MoPt₉In₂ [No. 123] by r2SCAN with spin–orbit coupling => magnetic anisotropy constant 0.37 MJ/m³, magnetic anisotropy energy 0.44 meV per magnetic atom
Sc2CoPt9 [P4/mmm] by r2SCAN with spin–orbit coupling => magnetic anisotropy constant 1.94 MJ/m³, magnetic anisotropy energy 2.2 meV per magnetic atom
Hg2MnCl6 [C2/m] by r2SCAN with spin–orbit coupling => magnetic anisotropy constant 0.013 MJ/m³, magnetic anisotropy energy 0.017 meV per magnetic atom
CoMn₂Ti₂S₈ [No. 12] by r2SCAN with spin–orbit coupling => magnetic anisotropy constant 0.0082 MJ/m³, magnetic anisotropy energy 0.0039 meV per magnetic atom, magnetic anisotropy field 0.045 T, magnetic hardness parameter 0.22, bound on the energy product 15 kJ/m³
VFeRh₂ [No. 139] by r2SCAN with spin–orbit coupling => magnetic anisotropy constant -0.46 MJ/m³, magnetic anisotropy energy -0.077 meV per magnetic atom
Ta₂FeCo₃ [No. 166] by r2SCAN with spin–orbit coupling => magnetic anisotropy constant -4.27 MJ/m³, magnetic anisotropy energy -0.52 meV per magnetic atom
MnTiTe₃ [No. 148] by r2SCAN with spin–orbit coupling => magnetic anisotropy constant 0.082 MJ/m³, magnetic anisotropy energy 0.067 meV per magnetic atom
Fe₃Cu [No. 65] by r2SCAN with spin–orbit coupling => magnetic anisotropy constant 1.54 MJ/m³, magnetic anisotropy energy 0.15 meV per magnetic atom, magnetic anisotropy field 1.9 T, magnetic hardness parameter 0.69, bound on the energy product 801 kJ/m³
Ti₄Co₅Ni [No. 123] by r2SCAN with spin–orbit coupling => magnetic anisotropy constant -0.047 MJ/m³, magnetic anisotropy energy -0.0062 meV per magnetic atom
Mn₂Ni₉Te [No. 123] by r2SCAN with spin–orbit coupling => magnetic anisotropy constant 0.032 MJ/m³, magnetic anisotropy energy 0.0028 meV per magnetic atom
Fe₄Pt₅Ga [No. 123] by r2SCAN with spin–orbit coupling => magnetic anisotropy constant 2.31 MJ/m³, magnetic anisotropy energy 0.51 meV per magnetic atom
MgCoNi₁₄ [No. 38] by r2SCAN with spin–orbit coupling => magnetic anisotropy constant 0.10 MJ/m³, magnetic anisotropy energy 0.0074 meV per magnetic atom, magnetic anisotropy field 0.34 T, magnetic hardness parameter 0.47, bound on the energy product 115 kJ/m³
AgNb₃VS₈ [No. 160] by r2SCAN with spin–orbit coupling => magnetic anisotropy constant -0.48 MJ/m³, magnetic anisotropy energy -0.36 meV per magnetic atom
Nb₄MoFe [No. 123] by r2SCAN with spin–orbit coupling => magnetic anisotropy constant 0.19 MJ/m³, magnetic anisotropy energy 0.12 meV per magnetic atom
Na₃Cd₂FeO₆ [No. 12] by r2SCAN with spin–orbit coupling => magnetic anisotropy constant 0.057 MJ/m³, magnetic anisotropy energy 0.051 meV per magnetic atom
LaFe₂Si [No. 160] by r2SCAN with spin–orbit coupling => magnetic anisotropy constant 0.50 MJ/m³, magnetic anisotropy energy 0.12 meV per magnetic atom, magnetic anisotropy field 2.2 T, magnetic hardness parameter 1.39, bound on the energy product 64 kJ/m³
Mn2GeS4 [Pnma] by r2SCAN with spin–orbit coupling => magnetic anisotropy constant 0.0019 MJ/m³, magnetic anisotropy energy 0.0009 meV per magnetic atom
Fe3Ni12Rh [P4/mmm] by r2SCAN with spin–orbit coupling => magnetic anisotropy constant -1.47 MJ/m³, magnetic anisotropy energy -0.11 meV per magnetic atom
MnFeIr₂ [No. 123] by r2SCAN with spin–orbit coupling => magnetic anisotropy constant -0.94 MJ/m³, magnetic anisotropy energy -0.16 meV per magnetic atom
Ni2RhPt3 [P4/mmm] by r2SCAN with spin–orbit coupling => magnetic anisotropy constant 2.93 MJ/m³, magnetic anisotropy energy 0.50 meV per magnetic atom, magnetic anisotropy field 13 T, magnetic hardness parameter 3.38, bound on the energy product 64 kJ/m³
MnFe₅ [No. 8] by r2SCAN with spin–orbit coupling => magnetic anisotropy constant 0.095 MJ/m³, magnetic anisotropy energy 0.0074 meV per magnetic atom, magnetic anisotropy field 0.088 T, magnetic hardness parameter 0.13, bound on the energy product 183 kJ/m³
Mg₂Co₃Zn [No. 166] by r2SCAN with spin–orbit coupling => magnetic anisotropy constant 1.70 MJ/m³, magnetic anisotropy energy 0.29 meV per magnetic atom, magnetic anisotropy field 7.6 T, magnetic hardness parameter 2.60, bound on the energy product 63 kJ/m³
Ni₂Pt₆Al [No. 136] by r2SCAN with spin–orbit coupling => magnetic anisotropy constant 0.55 MJ/m³, magnetic anisotropy energy 0.22 meV per magnetic atom, magnetic anisotropy field 6.1 T, magnetic hardness parameter 3.64, bound on the energy product 10 kJ/m³
Nb₃Fe₈Zn [No. 160] by r2SCAN with spin–orbit coupling => magnetic anisotropy constant 0.38 MJ/m³, magnetic anisotropy energy 0.047 meV per magnetic atom, magnetic anisotropy field 0.83 T
CrFe₁₄Ir [No. 65] by r2SCAN with spin–orbit coupling => magnetic anisotropy constant 0.14 MJ/m³, magnetic anisotropy energy 0.011 meV per magnetic atom, magnetic anisotropy field 0.16 T, magnetic hardness parameter 0.20, bound on the energy product 254 kJ/m³
Sc₄FeCu₃ [No. 123] by r2SCAN with spin–orbit coupling => magnetic anisotropy constant -0.29 MJ/m³, magnetic anisotropy energy -0.24 meV per magnetic atom
Fe₂IrGa [No. 123] by r2SCAN with spin–orbit coupling => magnetic anisotropy constant -1.39 MJ/m³, magnetic anisotropy energy -0.23 meV per magnetic atom
Y₂Co₃Si [No. 166] by r2SCAN with spin–orbit coupling => magnetic anisotropy constant -0.39 MJ/m³, magnetic anisotropy energy -0.076 meV per magnetic atom
Fe₉ZnGe₂ [No. 139] by r2SCAN with spin–orbit coupling => magnetic anisotropy constant 1.76 MJ/m³, magnetic anisotropy energy 0.18 meV per magnetic atom, magnetic anisotropy field 2.4 T, magnetic hardness parameter 0.81, bound on the energy product 675 kJ/m³
FeNi₅Pt₆ [No. 71] by r2SCAN with spin–orbit coupling => magnetic anisotropy constant 0.78 MJ/m³, magnetic anisotropy energy 0.13 meV per magnetic atom, magnetic anisotropy field 2.6 T, magnetic hardness parameter 1.33, bound on the energy product 110 kJ/m³
La₃Fe₂Si₂N₃ [No. 139] by r2SCAN with spin–orbit coupling => magnetic anisotropy constant 0.62 MJ/m³, magnetic anisotropy energy 0.31 meV per magnetic atom, magnetic anisotropy field 5.6 T, magnetic hardness parameter 3.16, bound on the energy product 16 kJ/m³
FeRuAlSi [No. 216] by r2SCAN with spin–orbit coupling => magnetic anisotropy constant 0.040 MJ/m³, magnetic anisotropy energy 0.012 meV per magnetic atom